Calculated properties

Rb2LiScF6 [Fm-3m] by DFT (r2SCAN) -> magnetic moment per atom 0.00 Bohr magnetons per atom
As2 Rb4 S5 [Cc], (110) surface plane by DFT (r2SCAN) -> specific surface energy 0.19 J/m²